First-principles data

Q: What does HSE06 give for the (0 0 1) facet of Ti2Pt3 [Cmcm] (6.9-Å-thick slab)?
A: The theoretical energy gap is 0.00 eV.

Q: What does N12-SX give for the (11-20) facet of FrPbCO3F [P-6m2] (10.8-Å-thick slab) (remark: doubtful: the cells may differ in a second way, such as a distortion that only some of them made, so their differences needn't come from the stated change)?
A: The theoretical energy gap is 4.88 eV.

Q: What does HSE06 give for wurtzite BP?
A: The theoretical energy gap is 1.67 eV.
As measured, BP (zinc blende, F-43m) has a band gap of 2.0 eV.

Task: estimate the HISS result for LaPd4Sn2 [P42/mnm].
Answer: theoretical energy gap 0.00 eV

Q: What does vdW-DF2 give for the (0 1 0) facet of Ni2Cu13 [P-1] (10.7-Å-thick slab)?
A: The theoretical energy gap is 0.00 eV.

Q: What does HISS give for Cs2LiIrBr6 [P-3m1]?
A: The theoretical energy gap is 3.96 eV.

Q: What does HSE06 give for the (010) surface of Sc7Ge2Te2 [Imm2] (13.7 Å film)?
A: The theoretical energy gap is 0.00 eV.

Q: What does HSE06 give for a (100) film of Fe2O3 (~10 Å thick, outermost Fe replaced by Co) (remark: doubtful)?
A: The theoretical energy gap is 1.04 eV.

Task: estimate the PBEsol result for RuPdGa2 [P4/mmm].
Answer: theoretical energy gap 0.00 eV

Task: estimate the PBEsol+DMFT result for L12 TaRh3.
Answer: theoretical energy gap 0.00 eV

Task: estimate the mBEEF result for a (001) film of HfCrP (~8 Å thick, outermost Hf replaced by Fe) (remark: doubtful).
Answer: theoretical energy gap 0.00 eV

Q: What does HSE06 give for TaRh [Pmma]?
A: The theoretical energy gap is 0.00 eV.
Experiment gives TaRh (phase not stated) a band gap of 0 eV (a metal, no gap).

Task: estimate the HSE12s result for the (0 0 1) facet of Ti2NbAl9 [Immm] (17.2-Å-thick slab).
Answer: theoretical energy gap 0.00 eV

Q: What does PBEsol give for WIr3 [Pmmn]?
A: The theoretical energy gap is 0.00 eV.

Task: estimate the mBEEF result for the (100) surface of Pd5Au7 [C2/m] (19.3 Å film).
Answer: theoretical energy gap 0.00 eV

Task: estimate the HISS result for MgCd3Ga5 [Fmm2].
Answer: theoretical energy gap 0.00 eV